Computed values

Compound & Space group & Method & Remark & E_form [eV atom⁻¹] \\
\hline
Mg6ZnCdS8 & P-1, No. 2 & DFT (LDA) & doubtful: it includes the strain energy of another functional's geometry & -1.33 \\